Computed values

At the DFT (PBEsol) level, the band of the antisymmetric N-H stretch of weakly hydrogen-bonded NH2 bonded to Si (5 modes per cell) at the reacting site after the step N-H* + MoF6 → N-MoF5* + HF on β-Si$_3$N$_4$(0001) functionalized with NH$_2$ at 6.0/nm² and NH at 6.0/nm² (cell covering 1.5 square nanometres) (remark: not checked against measurements; other bonds also changed, which the equation doesn't show; the product may have lower forms) shows an infrared intensity (per cell, field normal to the surface) of 34 km/mol. At the DFT (PBEsol) level, the band of the wag of AsH2 bonded to Ge (mixed with the bend of GeH bonded to Ge and two Si; rock of AsH2 bonded to Ge; one mode per cell) at the reacting site after the step AsH3(g) → AsH2* + H* (at two bonded surface atoms (bare Ge and bare Ge)) on H-terminated Si(110) (apart from the reaction site) (cell covering 1.3 square nanometres) (remark: not checked against measurements; the product may have lower forms) shows an infrared intensity (per cell, field normal to the surface) of 0.0 km/mol. At the rev-vdW-DF2 level, the band of the symmetric N-C stretch of CH3 bonded to N (one mode per cell) at the reacting site before the step O-Hf(C5H5)(NMe2)(OH)* + H2O → O-Hf(C5H5)(OH)2* + HNMe2 (earlier: HfCp(NMe2)3 binds at O-H and loses NMe2 as HNMe2, then H2O replaces the grafted group's NMe2 with OH, releasing HNMe2) on OH-terminated α-cristobalite SiO$_2$(101) with 4.9 single Si-OH groups per nm² (cell covering 1.6 square nanometres) (remark: not checked against measurements) shows an infrared intensity (per cell, field normal to the surface) of 78 km/mol. According to DFT (PBEsol), the band of the C-C stretch of CH2 bonded to two C (mixed with the bend of CH bonded to two C and Ru; one mode per cell) at the reacting site after the step Ru(chd)(CO)3 → Ru(chd)(CO)2* + CO (chd = 1,3-cyclohexadiene) on hydroxylated α-Al$_2$O$_3$(0001) slab bearing 15.3 bridging OH per square nanometer of surface (cell covering 1.4 square nanometres) (remark: not checked against measurements; the product may have lower forms) has an infrared intensity (per cell, field normal to the surface) of 0.2 km/mol. At the rev-vdW-DF2 level, the band of the bend of OH bonded to two Hf (the 4th highest in wavenumber of 5 such; one mode per cell) at the reacting site before the step O-H* + MoO2Cl2 → O-MoO2Cl* + HCl on amorphous HfO$_2$ with a surface OH density of 6.7 nm⁻² (cell covering 1.2 square nanometres) (remark: not checked against measurements; one small patch, and a learned potential made the glass) shows an infrared intensity (per cell, field normal to the surface) of 15 km/mol. At the r2SCAN+rVV10 level, the band of the umbrella of CH3 bonded to Al (one mode per cell) at the reacting site after the step O-H* + O-AlMe2* → (O)2AlMe* + CH4 (earlier: AlMe3 monomer binds at O-H and loses Me as CH4) on amorphous InGaZnO$_4$ with a surface OH density of 6.9 nm⁻² (cell covering 1.2 square nanometres) (remark: not checked against measurements; one small patch, and a learned potential made the glass; noisy force constants; the product may have lower forms) shows an infrared intensity (per cell, field normal to the surface) of 3.6 km/mol. According to r2SCAN+rVV10, the band of the Ir-C stretch of CH2 bonded to C and Ir (mixed with the skeletal bend at CH2 bonded to two C; one mode per cell) at the reacting site after the step Ru(EtCp)2 → C14H17Ru* + H* (Ru(EtCp)2 dissociates at a C-H bond of an ethyl's CH3) on bare Ir(111) (1.0 nm² cell) (remark: not checked against measurements; the product may have lower forms) has an infrared intensity (per cell, field normal to the surface) of 0.0 km/mol.